First-principles data

Compound; Symmetry; Case; Theory; Remark; Result
H-covered Si(111) with one adatom bound to each topmost Si; -; etch step (*Si)3Si• + Cl2(g) → (*Si)3SiCl + Cl(g) (the dangling bond taking Cl from Cl2), computational cell spanning 1.15 nm² in the surface plane; r2SCAN+rVV10; without the halogen atom's spin-orbit coupling; ZPE(adsorbed reactant state) − ZPE(separated reactants) 0.01 eV
α-aluminum oxide; -; bromine-for-oxygen substitution, spin magnetic moments of 1 and 2 μB in charge states +4 and +3, respectively, metastable in charge state +3; DD-r2SCAN + one-dimensional multiphonon theory with HSE06 coupling; "it has rearranged away from the named sites; one charge is never the lowest (negative U); the spin is unsure; an unsure charge correction; the repulsion is overstated; such values missed their lab check badly, and real capture can be far faster"; direct non-radiative multiphonon capture cross-section for holes at room temperature, defect initially in charge state +3 8e-23 cm²
the gas-phase dissociative ionization e⁻ + Y(vinyl)Cl2 → Y(vinyl)Cl + Cl⁺ + 2 e⁻; -; -; PBE0-D3(BJ)//ωB97X-D3(BJ); not checked against measurements; thermodynamic threshold (T = 0 K) 18.28 eV
melt-quenched amorphous InGaZnO4 (quench rate 3 K/ps); -; "In atom (neighbours O at 2.03, 2.11, 2.17 and 2.23 Å; H at 2.02 Å; nearest metal In at 3.14 Å; 2.02 Å from the defect) at an O vacancy holding one H (charge +1; as H on metal; the missing O was bonded to 3 In; nearest metals In at 2.1 Å, In at 2.1 Å, In at 2.2 Å, Zn at 2.9 Å and Ga at 3.4 Å)"; r2SCAN; "not checked against measurements; a learned potential made the glass; without the cell's charged background, about 0.2 eV higher per unit of positive charge; with the core hole its sign may differ"; "initial-state In 1s core-level binding energy shift relative to the In average in the defect-free film 0.90 eV; In 1s BE shift (initial state only, same atom, defective minus pristine) 0.62 eV"
wurtzite AlN; P63mc; C on N's site next to a vacancy of N, charge -1, spin 1/2, about Cs symmetry, nucleus: N with 4 Al at 1.87 to 1.90 Å, 1.9 Å from the atom with the most spin, mean of 2 alike; HSE06; -; "¹⁴N principal hyperfine coupling constant (smallest in magnitude) 13.6 MHz; ¹⁴N A-tensor eigenvalue of intermediate magnitude 13.8 MHz; ¹⁴N hyperfine A-tensor eigenvalue with the largest absolute value 18.3 MHz; core contribution to A_iso(¹⁴N) -1.13 MHz"
atomic H adsorbed on bare GaSb(110); -; coverage 0.63 per nm²; r2SCAN+rVV10; "this method missed its lab check; a self-trapped state could be lower; the gap nearly closes, so it's sensitive to the cell and method"; "adsorbate binding energy Eb (more negative = stronger binding) -1.85 eV; adsorption energy using one-half the total energy of free H2 as the zero 0.49 eV"
the reactant complex of the gas-phase ligand exchange Ru(EtCp)2 + AlH3 → RuH(EtCp) + AlH2(EtCp); -; singlet; ωB97X-D3(BJ); -; "ΔS with respect to the free reactants at 298 K and 1 bar -138.4 J/(mol K); Hirshfeld group charge Q of the atoms originating from the first reactant 0.26 e"
rearranged form of bare β-Ga2O3(010), after replacing 5.1 O per nm² by S; -; reaction O(surface) + 1/2 S2(g) → S(surface) + 1/2 O2(g), simulation cell with a 1.37 nm² cross-section parallel to the surface; r2SCAN+rVV10; not checked against measurements; integral reaction energy at this coverage, averaged from zero coverage 0.70 eV
hydroxylated monoclinic ZrO2 (-111) facet with 4.5 μ-OH groups per nm²; -; "C atom (in C11H24HfN3; bonded to H, 2 C and Hf; one of 5 alike) of reacted HfCp(NMe2)3 (turned into C11H24HfN3 (with H from the slab, on O)), θ = 0.75 nm⁻²"; HSE06 ΔSCF on r2SCAN+rVV10 geometries; "not checked against measurements; other products may be lower"; carbon 1s core-electron binding energy shift (ΔCEBE) relative to C bonded to H, 2 C and Hf in tris(dimethylamino)cyclopentadienyl hafnium vapor -0.19 eV
the gas-phase reaction Bi(NCO)3 → Bi(NCO)2 + NCO; -; -; ωB97M(2)//PBE0-D3(BJ); not checked against measurements; BDE at 298 K 300.5 kJ/mol
the reaction Pt(acac)2(g) + 3 SiH2I2(g) → PtSi(s) + 2 CH3C(O)CHCCH2(g) + 2 SiI2(g) + H2(g) + 2 H2O(g) + 2 HI(g); -; acac: acetylacetonate; optB88-vdW//rev-vdW-DF2; this method missed its lab check, putting depositions too far uphill; "ΔEel for the reaction 4.88 eV; ΔG_rxn (200 °C, each gas at 1 bar) 0.72 eV; ΔG_rxn (300 °C, each gas at 1 bar) -0.08 eV; ΔG_rxn (400 °C, each gas at 1 bar) -0.88 eV"
D022-TiGa3; -; DFT-r2SCAN optimised crystal structure; LAK + Boltzmann transport with a constant mean free path; the same calculation in r2SCAN missed its lab check; "Hall carrier concentration nH at 295 K (from the magnitude of the mean RH) 2.81 ×10²² cm⁻³; μH(295 K) per nm of mean free path 1.55 cm²/Vs"
amorphous TiO2 with 4.1 OH/nm²; -; "reaction BuPO3H2* → BuPO3H2 at a full inhibitor layer of butylphosphonic acid (bound by BuPO3H2 + OH* → PC4H10O3* + H2O; 3.4 per nm²), cell footprint 1.46 nm²"; transition-state theory on optB88-vdW//r2SCAN+rVV10; "r2SCAN+rVV10 missed its lab check on layers' densities and losses; from a constrained structure, not a true saddle; one patch of a glass that a learned potential made; with estimated vibrations"; "Arrhenius activation energy of the forward reaction at 250 °C 0.08 eV; decadic logarithm of the rate constant for the forward step in s⁻¹ at 250 °C 12.7"
dissociative electron capture by ReCl to give Re + Cl⁻ in the gas phase; -; -; CCSD(T)//ωB97X-D3(BJ); "not checked against measurements; includes a large, rough spin-orbit shift; a ground state's spin is unsure"; thermodynamic threshold (T = 0 K) -0.35 eV
rock salt AlN with Mg on 4.17% of the cation sites and Si on 4.17% of the cation sites; -; stress-free, one quasi-random Al44Mg2Si2N48 cell; r2SCAN+rVV10; -; "mean atomic charge of Al from Bader analysis 2.54 e; mean atomic charge of Si from Bader analysis 3.15 e; mean atomic charge of Mg from Bader analysis 1.71 e; mean atomic charge of N from Bader analysis -2.54 e"
substrate-free HfO2 film 6 cation layers thick, cut parallel to the (101) plane of the tetragonal P42/nmc crystal; -; indexing cell: 3.6 × 3.6 × 5.2 Å, surfaces: bare, defects per 45 Å² cell: 2 Lu_Hf and 1 V_O, dopant position: second cation layer; PBEsol on r2SCAN+rVV10 geometries; "the same calculation in r2SCAN+rVV10 missed its lab check; the doped film is only metastable; includes the doped film's leaving its phase with the dopants in the middle"; segregation energy from the film's middle (negative if favorable) -0.169 eV per Lu